{"compound": "TiMoSi", "space_group": "P31m", "system": "Nb substituting for Ti, 1 in 9", "method": "GGA-PBEsol", "substitutional energy [eV]": 0.11}
{"compound": "Al2Y3Zn", "space_group": "P4/mmm", "system": "point defect Ni_Al, 1-in-8 replacement", "method": "WC", "remark": "doubtful: it includes the strain energy of another functional's geometry", "substitutional energy [eV]": 0.68}
{"compound": "Cd8S4SeTe3", "space_group": "Pm", "system": "point defect As_S (site 2 of 4), 1-in-8 replacement", "method": "MACE-MPA-0 (machine-learned potential)", "substitutional energy [eV]": 1.15}
{"compound": "Al2Ir2Mn3Ti", "space_group": "P-4m2", "system": "substitutional vanadium impurity at the Ti site, 1-in-4 replacement", "method": "r²SCAN", "remark": "doubtful: it includes the strain energy of another functional's geometry", "substitutional energy [eV]": 0.68}